Computed values

PBEsol run on HfZrTi₂Pd₄Cu₄Ga₄ in No. 121, under 7.5 GPa pressure finished: mean density of states in a window of roughly ±0.4 eV centred on EF = 0.410 states/eV per atom
PBEsol run on Sr2TiBiS6 in R-3 finished: volume = 23.8 Å3/atom